Computed values

- Al15 Au1 La5 Pt4 (I4mm): DFT-r2SCAN imaginary part of the dielectric constant due to interband transitions at 3 eV 13, imaginary part of the dielectric constant due to interband transitions at 5 eV 9.2
- Ag2NiO2 (C2/m): DFT-r2SCAN mean Ni spin magnetic moment including the spin polarization it induces 0.94 Bohr magnetons
- Pt2 Y1 Zn9 (I4_1/amd): DFT-r2SCAN imaginary part of the dielectric constant due to interband transitions at 0.5 eV 143, imaginary part of the dielectric constant due to interband transitions at 0.75 eV 68, imaginary part of the dielectric constant due to interband transitions at 1 eV 43, imaginary part of the dielectric constant due to interband transitions at 1.25 eV 32, imaginary part of the dielectric constant due to interband transitions at 1.5 eV 29, imaginary part of the dielectric constant due to interband transitions at 2 eV 23
- Sb2 Sc1 Y1 (R-3m): r2SCAN+rVV10 R at λ = 450 nm 41 %, R at λ = 550 nm 42 %, R at λ = 633 nm 42 %, R at λ = 650 nm 42 %
- Ni2 Rh1 Ti3 (P4/mmm): DFT-r2SCAN unscreened Drude ħω_p 3.99 eV, minimum Drude plasma frequency over polarization directions 1.82 eV, energy of the lowest plasmon mode 13.72 eV, α_s (opaque sample) 43 %, daylight transmittance of a 10 nm film 35 %, hyperbolic bandwidth 0.00 eV
- Ag1 La1 Mn1 Si2 (I-4m2): DFT-r2SCAN 5d-projected electron count per La site in the occupied bands 2.3, La 5d-band center vs. E_F (occupied states) -2.77 eV, 4f-projected electron count per La site in the occupied bands 0.2, La 4f-band center vs. E_F (occupied states) -1.91 eV, 3d-projected electron count per Mn site in the occupied bands 5.5, Mn 3d-band center vs. E_F (occupied states) -3.28 eV
- Ba2 Sn3 (Cmce): DFT-r2SCAN average volume of barium atoms by Bader partitioning 31.0 Å³, average volume of tin atoms by Bader partitioning 38.6 Å³
- Ba1 In2 La1 Ru1 (P4/mmm): DFT-r2SCAN heat of formation -0.4 eV per atom
- 2H delafossite AuAlO2: DFT-r2SCAN Pugh's ratio B/G 2.51, longitudinal wave velocity 5.59 km/s, v_t 2.85 km/s, average elastic wave velocity v_m 3.19 km/s, Debye temperature 426 K, glass limit of κ_lat 1.3 W/m·K
- In3 Pt1 Y4 (P4/mmm): DFT-r2SCAN average interband contribution to Im(ε) in the 800–2500 nm range 32
- Ce2 Cs2 S6 Sc1 (C2/m): r2SCAN+rVV10 average volume of cesium atoms by Bader partitioning 37.5 Å³, average volume of cerium atoms by Bader partitioning 19.2 Å³, average volume of scandium atoms by Bader partitioning 10.5 Å³, average volume of sulfur atoms by Bader partitioning 33.2 Å³
- Al9 Pd3 Y1 (R32): DFT-r2SCAN imaginary part of the dielectric constant due to interband transitions at 3 eV 21, imaginary part of the dielectric constant due to interband transitions at 5 eV 6.2
- RuRh4Pt7 (P-3m1): DFT-r2SCAN Ru–Pt nearest-neighbor distance 2.70 angstrom, Rh–Pt nearest-neighbor distance 2.73 angstrom
- Ce1 Cu2 La1 O2 Se2 (P4mm): DFT-r2SCAN separation of the two highest valence bands in the VBM spin channel 0.00 eV, splitting between the highest spin-up and highest spin-down valence states 0.96 eV
- Ge1 Rh5 Sn1 (P4/mmm): DFT-r2SCAN heat of formation -0.3 eV per atom
- At1 Br2 Rb1 (R-3m): r2SCAN+rVV10 energy offset between the first and second valence bands 0.00 eV
- CaV2(PO4)3 (C2): r2SCAN+U shifted to the HSE06 gap static refractive index n(0) 1.90, optical dielectric constant 3.61, n at 589 nm 1.50, Δn(λ → ∞) 0.050, birefringence Δn at 589 nm 0.611, photon energy at which the direct absorption coefficient reaches 1 μm⁻¹ 1.76 eV
- P1 S2 Se3 Sn6 (C2/m): r2SCAN+rVV10 average interband contribution to Im(ε) in the 800–2500 nm range 11
- Fe2 O16 P5 (P2/c): r2SCAN+U Fe 3d partial density of states at the Fermi level per eV per Fe atom 0.21, P 3p partial density of states at the Fermi level per eV per P atom 0.004, O 2p partial density of states at the Fermi level per eV per O atom 0.27
- B5 Ni12 Zn1 (Immm): DFT-r2SCAN 3d-projected electron count per Ni site in the occupied bands 8.8, Ni 3d-band center vs. E_F (occupied states) -2.25 eV, 3d-projected electron count per Zn site in the occupied bands 9.9, Zn 3d-band center vs. E_F (occupied states) -7.54 eV, 2p-projected electron count per B site in the occupied bands 2.7, B 2p-band center vs. E_F (occupied states) -5.40 eV
- Co1 Fe2 La8 (P-1): DFT-r2SCAN ⟨q_Bader⟩(La) 0.58 e, ⟨q_Bader⟩(Fe) -1.50 e, ⟨q_Bader⟩(Co) -1.64 e
- Mg1 Mn1 Sc2 (P4/mmm): DFT-r2SCAN unscreened Drude ħω_p 3.63 eV, minimum Drude plasma frequency over polarization directions 3.16 eV, energy of the lowest plasmon mode 12.64 eV, plasmonic figure of merit −ε′/ε″ at 633 nm 0.32, α_s (opaque sample) 44 %, daylight transmittance of a 10 nm film 37 %
- Co1 Zn1 Zr2 (P4/mmm): DFT-r2SCAN reflection dip wavelength λ_dip 420 nm, reflectance at the dip 45 %
- Ag3 Cs1 K2 P2 (R-3m): r2SCAN+rVV10 shifted to the HSE06 gap refractive index at 589 nm (E ⊥ c) 3.47, n_c(589 nm) 3.08